Q: What does LAK give for a two-dimensional crystal of BiSbTa₂O₄S₄?
A: The electron effective mass is 0.59 m₀.

Task: estimate the DFT-r2SCAN result for m-HfO₂ (-2.25% biaxial strain in the (001) plane).
Answer: electron effective mass 1.41 m₀

Task: estimate the LAK result for Hf2Zr3O10 (R-3m) (-3% uniaxial strain along [0001]).
Answer: electron effective mass 1.04 m₀

Task: estimate the SCAN result for ordered NaBr₀.₇₅Cl₀.₂₅ (Pm3̄m, No. 221) (+2% biaxial strain in the (001) plane).
Answer: electron effective mass 0.35 m₀

Q: What does DFT-PBEsol give for Ba₃Zr₂SnO₉ (Cmmm, No. 65) (remark: doubtful)?
A: The electron effective mass is 0.64 m₀.

Q: What does DFT-PBE give for cubic perovskite CaZrO₃ (at 1.5 GPa)?
A: The electron effective mass is 0.52 m₀.

Task: estimate the DFT-PBEsol result for K₂LaLuTe₄ (C2/m, No. 12) (remark: doubtful).
Answer: electron effective mass 0.49 m₀

Task: estimate the DFT (LDA) result for Al₃PAs₂ (P3m1, No. 156).
Answer: electron effective mass 0.32 m₀